Simulation summary

rutile GeO2 [P42/mnm], F on O's site next to N on O's site, charge +1, spin 1/2, about C2v symmetry, nucleus: Ge with 5 O at 1.86 to 1.88 Å and 1 N at 1.97 Å, 1.97 Å from the atom with the most spin by PBEsol on HSE06 geometries -> quadrupole coupling eQVzz/h of ⁷³Ge -12.3 MHz, net spin on the atom (in its Voronoi cell) -0.006 electrons